the reaction SiH3N(CH3)2* → SiH2N(CH3)2* + H* on Si-terminated tetragonal WSi2(112) precovered with 18.5 W per nm², 1.24 nm² cell by harmonic transition-state theory on RPBE//rev-vdW-DF2 (remark: the saddle has no imaginary mode on a rigid slab; the layer is metastable; may be too fast, as any rise to the separated fragments isn't counted) -> log10 of the reaction probability per collision from the gas (300 °C) 0.0
the reaction SiH3N(CH3)2* → SiH2N(CH3)2* + H* on Si-terminated tetragonal MoSi2(112) precovered with 6.5 Br per nm², 1.24 nm² cell by harmonic transition-state theory on optB88-vdW//rev-vdW-DF2 (remark: the same calculation in rev-vdW-DF2 missed its lab check on clean surfaces' barriers; the layer has a lower arrangement that the search missed; the surface itself rearranges; may be too fast, as any rise to the separated fragments isn't counted) -> log10 of the reaction probability per collision from the gas (300 °C, if the layer doesn't block it) -9.4